fluorinated bixbyite In2O3(111), with 3.4 F per nm², top In atom (originally bonded to 3 O and 3 F) carrying 1 en (en = ethylenediamine), 1.78 nm² cell; r²SCAN+rVV10; Bader charge of the In atom 1.97 e; overall QTAIM (Bader) charge of the ligands 0.32 e; Δz of the In atom (positive outward) 0.20 Å; shortest bond length between the In atom and the surface 2.12 Å; residual coordination number of the In atom to the surface 6
InF3(01-12), top In atom (originally bonded to 6 F) carrying 1 OiPr (the surface has 1 F fewer), 1.17 nm² cell; r²SCAN+rVV10; Bader charge of the In atom 2.19 e; overall QTAIM (Bader) charge of the ligands -0.57 e; Δz of the In atom (positive outward) 0.02 Å; shortest bond length between the In atom and the surface 2.08 Å; residual coordination number of the In atom to the surface 5